Calculated properties

crystal; space group; functional; result
κ-Zr9Mo4Co; -; DFT (r2SCAN); "interband part of Im ε(ω) at a photon energy of 0.5 eV 109; interband part of Im ε(ω) at a photon energy of 0.75 eV 79; interband part of Im ε(ω) at a photon energy of 1 eV 58; interband part of Im ε(ω) at a photon energy of 1.25 eV 45; interband part of Im ε(ω) at a photon energy of 1.5 eV 37; interband part of Im ε(ω) at a photon energy of 2 eV 28"
C30H24Cl2N8O2; P-1; r2SCAN+rVV10; "electric field gradient V_zz at O 19.6 ×10²¹ V/m²; quadrupole asymmetry parameter for oxygen 0.23; O NQCC (absolute value) 12.2 MHz; highest O NQR frequency 3.61 MHz; electric field gradient V_zz at Cl 34.7 ×10²¹ V/m²; quadrupole asymmetry parameter for chlorine 0.11"
Ga3 La3 Pd1; C2/m; DFT (r2SCAN); volume per atom 25.9 Å³/atom
Ge1 Pt1 Y2; P21/m; DFT (r2SCAN); "plasma frequency 2.06 eV; rms Fermi velocity ⟨v_F²⟩^(1/2) 4.63 ×10⁵ m/s; ρ·λ 57.0 ×10⁻¹⁶ Ω m²; minimum plasma frequency 0.97 eV; maximum plasma frequency 2.66 eV; resistivity–mean free path product along the best axis 36.9 ×10⁻¹⁶ Ω m²"
Co2 Fe1 Mn3 O24 P6; P1; r2SCAN+U; bulk elastic modulus 148 GPa
Cu1 Ga1 Mg1 Pd1; F-43m; DFT (r2SCAN); "real part of the dielectric constant at a wavelength of 633 nm -8.9; optical dielectric constant (imaginary part, 633 nm) 1.4"
C4H14Br4N2Sn; P21/c; r2SCAN+rVV10; "shear elastic modulus 5.2 GPa; E-modulus 13.6 GPa; Poisson's coefficient ν 0.31; D_calc 2.81 g/cc; bulk modulus 11.6 GPa; universal elastic anisotropy index 1.4"
Nb2 Ni3 Pt4; C2/m; DFT (r2SCAN); "ħω_p (intraband, unscreened) 3.36 eV; smallest eigenvalue of the unscreened plasma frequency tensor 2.66 eV; lowest plasmon energy 23.86 eV; solar absorptance at zero transmittance 39 %; luminous transmittance of a 10 nm thick film 13 %; hyperbolic bandwidth 0.00 eV"
O10 Pa4 Sr1; I4/mmm; DFT (r2SCAN); "interband part of Im ε(ω) at a photon energy of 3 eV 0.14; interband part of Im ε(ω) at a photon energy of 5 eV 4.9"
Al12 F1 Mg16; Cm; DFT (r2SCAN); "shortest Al–F bond length 1.93 Å; shortest Mg–F bond length 2.01 Å; shortest Al–Al distance 2.67 Å; shortest Mg–Al bond length 2.84 Å"
Ag2 Al7 Sr1 Y2; R-3m; DFT (r2SCAN); "absorption cross section per unit volume of a small sphere in water from 400 to 700 nm 13 μm²/μm³; absorption cross section per unit volume of a small sphere in water from 700 to 1350 nm 4.6 μm²/μm³"
Ce1 H2 I3; P-1; hybrid DFT (HSE06); computed E_g 2.78 eV
Mg2 Y1 Zn9; R-3m; DFT (r2SCAN); "real part of the dielectric constant at a wavelength of 633 nm -6.7; optical dielectric constant (imaginary part, 633 nm) 33"
Ba8 Co1 O32 Si8 Ti3; P4; r2SCAN+U shifted to the HSE06 gap; "refractive index extrapolated to infinite wavelength 1.77; high-frequency dielectric constant ε_∞ 3.15; RI at 589 nm 1.81; static electronic birefringence 0.060; birefringence at a wavelength of 589 nm 0.063; constringence 28"
TlCaO2Cl; P21/m; DFT (r2SCAN); splitting of the top two valence bands 0.00 eV
Cu2 Nd1 O8 Sm3; P4mm; DFT (r2SCAN); in-plane (ab) electron effective mass 0.55 m0